First-principles data

[PBEsol+DMFT] Ag5CoAl4 (space group P4/mmm, No. 123), constrained to the Ir5CoAl4 lattice: maximum long-time d-shell magnetic moment in the paramagnetic phase = 0.724 μ_B, max. d-shell μ_inst = 1.478 μ_B, quasiparticle mass enhancement = 1.906
[PBEsol+DMFT] Sr2LaFe3O9 (space group P-3m1, No. 164), biaxial ε∥ = +1%, (0001) plane: maximum long-time d-shell magnetic moment in the paramagnetic phase = 3.993 μ_B, max. d-shell μ_inst = 4.120 μ_B
[PBEsol+DMFT] FePt7Si2 (space group I4/mmm, No. 139): maximum long-time d-shell magnetic moment in the paramagnetic phase = 2.975 μ_B, max. d-shell μ_inst = 3.099 μ_B
[PBEsol+DMFT] TiCo2Ge (space group P4/mmm, No. 123): maximum long-time d-shell magnetic moment in the paramagnetic phase = 0.263 μ_B, max. d-shell μ_inst = 1.595 μ_B, quasiparticle mass enhancement = 1.420
[PBEsol+DMFT] NiZn2O4 (space group Imma, No. 74), biaxial ε∥ = -0.75%, (010) plane: maximum long-time d-shell magnetic moment in the paramagnetic phase = 0.304 μ_B, max. d-shell μ_inst = 1.233 μ_B, quasiparticle mass enhancement = 1.257
[PBEsol+DMFT] Ti3Ni13 (space group P-6m2, No. 187): maximum long-time d-shell magnetic moment in the paramagnetic phase = 0.373 μ_B, max. d-shell μ_inst = 1.615 μ_B, quasiparticle mass enhancement = 1.675
[PBEsol+DMFT] Hf3Zr2VN6 (space group P3m1, No. 156): maximum long-time d-shell magnetic moment in the paramagnetic phase = 0.822 μ_B, max. d-shell μ_inst = 1.894 μ_B, quasiparticle mass enhancement = 1.404
[PBEsol+DMFT] Mn4Se2STe (space group I-42m) (remark: not the ground state): maximum long-time d-shell magnetic moment in the paramagnetic phase = 4.809 μ_B, max. d-shell μ_inst = 4.828 μ_B
[PBEsol+DMFT] SrMnP (space group P4/nmm, No. 129), at p = 4.5 GPa: maximum long-time d-shell magnetic moment in the paramagnetic phase = 1.480 μ_B, max. d-shell μ_inst = 2.340 μ_B, quasiparticle mass enhancement = 2.960
[PBEsol+DMFT] PtNi3S6 (space group R-3), R-3 order with 50% unlike pairs: maximum long-time d-shell magnetic moment in the paramagnetic phase = 0.221 μ_B, max. d-shell μ_inst = 1.128 μ_B, quasiparticle mass enhancement = 1.319
[PBEsol+DMFT] KMnVF6 (space group P312, No. 149): maximum long-time d-shell magnetic moment in the paramagnetic phase = 4.920 μ_B, max. d-shell μ_inst = 4.928 μ_B
[PBEsol+DMFT] WCr2PtC (space group P4/mmm, No. 123): maximum long-time d-shell magnetic moment in the paramagnetic phase = 0.807 μ_B, max. d-shell μ_inst = 2.166 μ_B, quasiparticle mass enhancement = 1.671